Calculated properties

| crystal | symmetry | case | method | result |
|---|---|---|---|---|
| NiCl2 | P63mc, No. 186 | freestanding sheet, number of layers: 2 | r2SCAN+rVV10 | avg. NN distance r_NN 2.389 Å; height difference Δz between the highest and lowest atoms 8.384 Å; avg. interlayer spacing 5.742 Å |
| BaFeSi3 | - | (100) film, about 8 Å thick (on the ordered crystal's own axes), with Ni for the outermost Fe | PBEsol | avg. NN distance r_NN 2.473 Å; height difference Δz between the highest and lowest atoms 6.875 Å; substituent–host nearest-neighbor distance in the film 2.271 Å |
| ScNiC2 | P4/nmm, No. 129 | (100)-oriented surface, 10.0 Å thick layer | r2SCAN | avg. NN distance r_NN 1.739 Å; distance between the top and bottom atomic planes of the slab 8.404 Å; min. internuclear distance 1.310 Å |
| CuIn2Sn2 | C2/c, No. 15 | (110)-oriented surface, 11.2 Å thick layer | PBEsol | avg. NN distance r_NN 2.636 Å; distance between the top and bottom atomic planes of the slab 10.05 Å; min. internuclear distance 2.580 Å |
| MgHgI2 | R-3m, No. 166 | (11-20)-oriented surface, 12.3 Å thick layer | r2SCAN | avg. NN distance r_NN 2.918 Å; distance between the top and bottom atomic planes of the slab 10.93 Å; min. internuclear distance 2.705 Å |
| Cs3Cl2Br | P-3m1 | (10-10) surface, 12.8 Å film | HSE06 | avg. NN distance r_NN 3.347 Å; distance between the top and bottom atomic planes of the slab 11.26 Å; min. internuclear distance 3.230 Å |
| MoCo2 | Cmcm, No. 63 | (001)-oriented surface, 10.2 Å thick layer | PBEsol | avg. NN distance r_NN 2.457 Å; distance between the top and bottom atomic planes of the slab 8.160 Å; min. internuclear distance 2.438 Å |
| Ti2Rh3 | - | (001)-oriented slab, about 8 Å thick, with iridium in place of the outermost rhodium | PBEsol | avg. NN distance r_NN 2.557 Å; height difference Δz between the highest and lowest atoms 5.673 Å; substituent–host nearest-neighbor distance in the film 2.515 Å |
| CaLaPdAu | F-43m | (110) surface, 12.7 Å film | r2SCAN | avg. NN distance r_NN 2.999 Å; distance between the top and bottom atomic planes of the slab 10.46 Å; min. internuclear distance 2.872 Å |
| Ca2SnSe4 | Pbam, No. 55 | (010)-oriented surface, 17.5 Å thick layer | HSE06 | avg. NN distance r_NN 2.744 Å; distance between the top and bottom atomic planes of the slab 16.85 Å; min. internuclear distance 2.599 Å |
| La3RhAu | - | (110)-oriented slab, ≈12-Å-thick layer with the outermost La substituted by Y, indices in the ordered crystal's lattice basis | PBEsol | avg. NN distance r_NN 2.783 Å; height difference Δz between the highest and lowest atoms 9.825 Å; substituent–host nearest-neighbor distance in the film 2.644 Å |
| Cd5Se3Te2 | I-4m2, No. 119 | (100)-oriented surface, 4.4 Å thick layer | HSE06 | avg. NN distance r_NN 2.620 Å; distance between the top and bottom atomic planes of the slab 2.935 Å; min. internuclear distance 2.571 Å |
| ZrSn3Se6Te2 | P1, No. 1 | - | rev-vdW-DF2 | avg. NN distance r_NN 2.748 Å; a-axis lattice constant 6.903 Å; cell parameter along the b axis 7.391 Å; unit-cell edge length c 7.426 Å; mean bond length at the Sn site for 6-fold coordination 2.836 Å |
| LaAlO3 | C2/c | (001) surface, 11.3 Å film | r2SCAN | avg. NN distance r_NN 1.872 Å; distance between the top and bottom atomic planes of the slab 10.16 Å; min. internuclear distance 1.743 Å |
| RbBi2Br7 | P-1 | (110) surface, 12.7 Å film | PBEsol | avg. NN distance r_NN 2.792 Å; distance between the top and bottom atomic planes of the slab 13.42 Å; min. internuclear distance 2.564 Å |
| USi | Pnma, No. 62 | (010)-oriented surface, 5.2 Å thick layer | PBEsol | avg. NN distance r_NN 2.468 Å; distance between the top and bottom atomic planes of the slab 3.823 Å; min. internuclear distance 2.401 Å |